[r2SCAN meta-GGA] V-phase Ti4Ni4Si7, (301) facet, spin-paired calculation: surface energy = 1.99 J/m²
[r²SCAN+rVV10] tetragonal LaPd2GeSb (P4/nmm): rise of the highest Raman-active line for 1% of linear compression = 15.4 cm⁻¹
[GGA-PBEsol] orthorhombic platinum digermanide (Pnnm): logarithmic mean energy of the phonons that couple = 13.1 meV, London penetration depth without defects = 54 nm, coherence length without defects = 2282 nm, product of λ and the phonons' mean square energy = 116 meV²
[r²SCAN+rVV10] monoclinic Y4Te3Se2S2 (C2/m): volume = 28.6 Å³ per atom
[HSE06+D3] monoclinic copper mercury indium telluride (CuHgInTe3) (Cm): volume = 30.4 Å³ per atom
[r2SCAN meta-GGA] triclinic tantalum sulfide (Ta6S) (P-1): density = 15.17 g/cm³, energy above competing phases = -1 meV/atom, cohesive energy = 7.56 eV/atom, states at Fermi level = 0.50 per eV per atom [lab value: Ta6S (phase not stated): density = 15.21 g/cm³ (x-ray)]
[the bands' velocities (r²SCAN, with PBEsol's spin-orbit correction)] cubic platinum antimonide (Pt7Sb) (Fm-3m): plasma energy in r2SCAN, with any correction for spin-orbit coupling = 3.16 eV
[r²SCAN+rVV10] monoclinic Cd2SbAs2I (C2/c): net moment = 0.00 μB per atom
[r2SCAN meta-GGA] rhombohedral scandium titanium nitride (Sc5Ti3N8) (R-3m): resistivity at 300 K of a square wire 8 nm wide in r2SCAN, with any correction for spin-orbit coupling = 31.9 μΩ cm, Drude lifetime of the electrons at 300 K in r2SCAN, with any correction for spin-orbit coupling = 11.2 fs, phonon-limited resistivity at 77 K by Ziman's formula in r2SCAN, with any correction for spin-orbit coupling = 0.78 μΩ cm, plasma energy in r2SCAN, with any correction for spin-orbit coupling = 5.25 eV, rise of the phonon-limited resistivity with temperature at 300 K = 0.491 % per K, ratio of the highest to the lowest resistivity by direction in r2SCAN, with any correction for spin-orbit coupling = 1.03
[r²SCAN+rVV10] orthorhombic mercury zinc sulfide (Hg2ZnS3) (Imm2): shear modulus = 19 GPa, Young's modulus = 51 GPa
[Boltzmann equation in r²SCAN+rVV10] tetragonal copper magnesium tin telluride (Cu2MgSnTe4) (I-42m): share of the lattice thermal conductivity that is tunnelling between modes at 300 K by the Boltzmann equation in r2SCAN = 1.00 %, ratio of the best direction's lattice thermal conductivity to the worst's at 300 K by the Boltzmann equation in r2SCAN = 1.27, lattice thermal conductivity in its worst direction at 300 K by the Boltzmann equation in r2SCAN = 5.08 W/(m K), mean width of the phonons, as a share of their frequency, at 300 K by the Boltzmann equation in r2SCAN = 1.50 %, mean lattice thermal conductivity at 300 K by the Boltzmann equation in r2SCAN = 6.00 W/(m K)
[r2SCAN meta-GGA] tetragonal Sc5Ag3 intermetallic (P4/mmm): bulk modulus = 76 GPa